Simulation summary

Formula & Symmetry & System & Method & Remark & Volume [Å³ per atom] \\
\hline
monoclinic Ag3SnF7 & Cm & - & r²SCAN & - & 14 \\
monoclinic FrBrCl & C2/m & - & PET-MAD-S 1.6 (machine-learned potential) & - & 40 \\
cubic TiIrZnCu & F-43m & - & HSE12s & - & 14 \\
SnPb2SiO8 & P2/m & - & PBEsol & - & 12 \\
tetragonal Ag2CdSe4 & I41/a & at 2 GPa & HSE06 & doubtful: the cell's symmetry or starting geometry may have kept it from a lower structure & 22 \\
tetragonal GaAl4N2P3 & I-4m2 & (001) biaxial strain, ε = +1.6% & HISS+SOC & - & 16 \\
BaCu2As2 & P4/nmm & - & r²SCAN & - & 20 \\
HfZrTi2Ta4Ge4 & Amm2 & - & PBEsol & - & 17 \\
hexagonal SrHSI & P63mc & - & PBEsol & - & 29 \\
monoclinic TiVGe2Si2 & C2 & - & HSEsol & - & 14 \\
hexagonal Pd5Ga & P-62m & - & PBEsol & - & 14 \\
tetragonal RhNiZn2 & I4/mmm & - & MACE-MPA-0 (machine-learned potential) & - & 13 \\
Ag2BC2 & I4/mmm & - & HSE12 & - & 13 \\
monoclinic Cd2Hg2S3Te & Pc & - & PBEsol & - & 27 \\
orthorhombic Li2TaNbO6 & Amm2 & (001) biaxial strain, ε = +1% & PBEsol & - & 14 \\
monoclinic MgV2Te4 & C2/m & - & HSE06 & - & 26 \\
Mg6AlSn & Amm2 & - & PBEsol & - & 22 \\
hexagonal CaAu3Al2 & P6/mmm & - & r²SCAN+D3(BJ)-ATM & - & 19 \\
NiAu2CuSn2 & Immm & - & HSE06 & - & 18 \\
MgZn2Ir & Fm-3m & - & PET-OMAD-S (machine-learned potential) & - & 14 \\
orthorhombic K2NaLiSSe & Pmm2 & (100) biaxial strain, ε = +0.5% & vdW-DF-C09 & - & 25 \\
monoclinic CsAgAu2Se2 & C2/m & - & r²SCAN & - & 32 \\
CaLaPd & I4mm & - & rSCAN & - & 30 \\
orthorhombic TlOCl & Pmmn & - & MACE-MPA-0+D3(BJ) (machine-learned potential) & - & 21 \\
CsNaHgS2 & I-4m2 & - & TPSS & - & 29 \\
tetragonal InAlB2N4 & I-42m & - & PET-OMAD-S (machine-learned potential) & - & 9 \\
WMoO6 & R3m & - & AM05 & - & 14 \\
HfZr3O & Pm-3m & - & PET-OMAD-S (machine-learned potential) & - & 18 \\
rhombohedral ZnAlSbS & R3m & - & SCAN & - & 24 \\
trigonal CsTaTeO6 & P312 & - & PBEsol & - & 18 \\
NbTi3C2 & Pm & - & PET-OMat-S (machine-learned potential) & - & 14 \\
trigonal In2HfN3 & P-3m1 & - & PET-OMat-S (machine-learned potential) & - & 13 \\